[LDA on rescaled PBEsol geometries] RuAl in Pm-3m, step along [010] on the Al-ended (100) surface, unreconstructed, one layer high, from the vicinal (401) surface with terraces 11.9 Å wide, lowest-energy edge termination in PBEsol at midway chemical potentials, whose least coordinated atom is Al with 6 neighbours, with 0.5 more Al atoms per period than the crystal and its terraces would have (remark: the same calculation in r2SCAN+rVV10 missed its lab check): step energy per repeat unit at the midpoint of the pure-element chemical potential limits = 945 meV, step line energy at the midpoint of the chemical potential range bounded by the pure elements = 319.3 meV/Å, step energy per repeat unit under Ru-rich conditions (Δμ_Ru = 0 relative to elemental Ru) = 1259 meV, step energy per repeat unit under Al-rich conditions (Δμ_Al = 0 relative to elemental Al) = 631 meV
[r2SCAN+rVV10 on rescaled PBEsol geometries] nickel disilicide, B step edge (close-packed, triangular microfacet) on the (111) face, fluorite structure, unreconstructed, terrace ending in a whole Si-Ni-Si layer, one layer high, from the vicinal (553) surface with terraces 14.3 Å wide, third lowest-energy edge termination in PBEsol at midway chemical potentials, whose least coordinated atom is Si with 4 neighbours, with 1 more Si atom per period than the crystal and its terraces would have (remark: this method missed its lab check): step energy per repeat unit at the midpoint of the pure-element chemical potential limits = 971 meV, step line energy at the midpoint of the chemical potential range bounded by the pure elements = 255.5 meV/Å, step energy per repeat unit under Ni-rich conditions (Δμ_Ni = 0 relative to elemental Ni) = 1243 meV, step energy per repeat unit under Si-rich conditions (Δμ_Si = 0 relative to elemental Si) = 700 meV
[RPBE on rescaled PBEsol geometries] rhodium in Fm-3m, open step edge parallel to [11-2] between (111) terraces, obtained from the unreconstructed stepped (354) surface with single-layer steps and 10.7 Å terraces (remark: the same calculation in r2SCAN+rVV10 missed its lab check): formation energy per step-edge period = 847 meV, step energy per unit length = 179.7 meV/Å
[r2SCAN+rVV10 on rescaled PBEsol geometries] CoSi2, open step along [11-2] on the (111) surface, fluorite structure, unreconstructed, terrace ending in a whole Si-Co-Si layer, one layer high, from the vicinal (153) surface with terraces 5.6 Å wide, second lowest-energy edge termination in PBEsol at midway chemical potentials, whose least coordinated atom is Si with 5 neighbours, stoichiometric (remark: this method missed its lab check): formation energy per step-edge period = 1915 meV, step energy per unit length = 294.7 meV/Å
[r2SCAN+rVV10 on rescaled PBEsol geometries] molybdenum in Im-3m, [001]-oriented step edge on the (110) face, obtained from the unreconstructed stepped (320) surface with single-layer steps and 11.1 Å terraces (remark: this method missed its lab check): formation energy per step-edge period = 731 meV, step energy per unit length = 232.1 meV/Å
[LDA on rescaled PBEsol geometries] tungsten disilicide, [3-31]-oriented step edge on the (110) face, C11b structure, unreconstructed, one layer high, from the vicinal (4 3 -3) surface with terraces 7.9 Å wide (remark: the same calculation in r2SCAN+rVV10 missed its lab check): formation energy per step-edge period = 1098 meV, step energy per unit length = 140.4 meV/Å
[RPBE on rescaled PBEsol geometries] aluminum in Fm-3m, [010]-oriented step edge on the (100) face, obtained from the unreconstructed stepped (701) surface with single-layer steps and 14.1 Å terraces (remark: the same calculation in r2SCAN+rVV10 missed its lab check; not converged with the slab's thickness or the k-mesh): formation energy per step-edge period = 205 meV, step energy per unit length = 50.6 meV/Å
[r2SCAN+rVV10 on rescaled PBEsol geometries] scandium trialuminide, densely packed, square-faceted A step on the (111) facet, L12 structure, unreconstructed, one layer high, from the vicinal (112) surface with terraces 6.7 Å wide, second lowest-energy edge termination in PBEsol at midway chemical potentials, whose least coordinated atom is Al with 7 neighbours, with 0.33 fewer Sc atoms per period than the crystal and its terraces would have (remark: this method missed its lab check): step energy per repeat unit at the midpoint of the pure-element chemical potential limits = 900 meV, step line energy at the midpoint of the chemical potential range bounded by the pure elements = 156.0 meV/Å, step energy per repeat unit under Al-rich conditions (Δμ_Al = 0 relative to elemental Al) = 575 meV, step energy per repeat unit under Sc-rich conditions (Δμ_Sc = 0 relative to elemental Sc) = 1226 meV